Within hybrid DFT (HSE06), Ca-site Cd (Cd_Ca) in BaCaFe2O6 [P4/mmm] (1 in 4) is found to have an electronic density of states near the Fermi level (within about 0.4 eV) of 0.092 states/eV per atom, a spin polarisation near the Fermi level of 97.89 %, a total spin moment m_s of the cell of 32 μ_B and a maximum spin magnetic moment on a single atom of 3.598 μ_B.
the YSeF (11-20) surface [P6_3/mmc] (7.9 Å film) was studied in DFT (r2SCAN), where its surface energy equals 0.74 J/m².